- 1 ML H(fcc)/Ru(0001), surface Ru atom (bonded to H and 12 Ru; 2.1 Å below the adsorbate-free surface's top heavy atom; one of 3 alike) beside intact adsorbed SiH2(NHtBu)2, adsorbed at a surface density of 0.63 × 10¹⁴ per cm²: r²SCAN+rVV10 (remark: at best metastable, as a reacted form is lower) bond distance R(Ru–H) 2.04 Å, minimum Ru–Ru bond length 2.63 Å, max. Ru-Ru bond distance 2.84 Å